Simulation summary

compound & space group & functional & NN Zn–Zn separation [Å] & nearest-neighbour bond length d(Fe–Zn) [Å] \\
\hline
tetragonal FeZn$_{4}$ & I4/m & r2SCAN meta-GGA & 2.61 & 2.64 \\